The reaction O-Mo(NMe2)3* → O-MoH(NMe2)2* + MeN=CH2 (β-hydride elimination; following O-H* + Mo(NMe2)4 → O-Mo(NMe2)3* + HNMe2; the grafted Mo is bonded to one O of the surface) on α-cristobalite SiO2(101) with 4.9 single silanols per nm² (1.63 nm² cell) was studied in ωB97M-V//r2SCAN+rVV10 (remark: not checked against measurements; a structure isn't fully relaxed), where its overall activation energy, largest rise from any state to a later one, with desorption included equals 2.06 eV.
Within rev-vdW-DF2//r2SCAN+rVV10, the etch step (*Ge)SiF3 + F(g) → *Ge• + SiF4(g) (F• breaking the last Si-Ge back bond, from the Si side; once the site has reacted with 2 F2; Ge in place of two of the site's Si neighbours) on Si(100) 2×1 with both atoms of every dimer bearing one F (1.18 nm² cell) (remark: r2SCAN+rVV10 missed its lab check on barriers; no saddle was found; other bonds change too; semilocal DFT tends to lower or remove radicals' barriers) is found to have an overall energy barrier, desorption included (largest energy rise from any state to any later state) of 0.36 eV.
Within r2SCAN+rVV10, the etch step *MoF2 + *F → MoF3(g) (the Mo is an adatom, and takes F from the terrace) on F-covered Mo(110) (0.9 F atoms per nm² on the terrace) (1.12 nm² cell) (remark: not checked against measurements; the open-shell product is less sure) is found to have an overall energy barrier, desorption included (largest energy rise from any state to any later state) of 4.75 eV.
inward diffusion of N at the Rh(111) surface (the most weakly bound atom of an adsorbed layer of 10.6 N atoms/nm² (6 per cell), with the others left on the surface, from its most stable site on the surface to that up to 2.15 Å deep) was studied in RPBE on rescaled rev-vdW-DF2 geometries (remark: not checked against measurements; metastable, as a structure with two adatoms bonded lies lower; the saddle leads to a state with a displaced host atom), where its overall activation barrier Ea (not ZPE-corrected) equals 1.07 eV.
The ligand transfer F* + AlCl(CH3)2 → Cl* + AlF(CH3)2, which hands Cl to a top Hf atom (originally bonded to 5 F and 3 O) on fluorinated monoclinic HfO₂(1̄11) surface at a F coverage of 18.3 nm⁻² (1.31 nm² cell) was studied in RPBE//r2SCAN+rVV10 (remark: r2SCAN+rVV10 missed its lab check on barriers; a lower path may exist; the ligand ends on another atom; the starting site has a lower form; the surface is metastable, as it has a lower form), where its overall energy barrier, desorption included (largest energy rise from any state to any later state) equals 0.93 eV.
Within rev-vdW-DF2, outward diffusion of C at the Ir(100) surface (1.7 C atoms/nm², from its most stable site up to 2.15 Å deep to that on the surface) (remark: the real surface reconstructs, unlike this one) is found to have an overall activation barrier Ea (not ZPE-corrected) of 0.10 eV, a zero-point energy (ZPE) contribution to the activation barrier of -0.02 eV and a frequency factor at 300 °C of 8.1e+12 s⁻¹.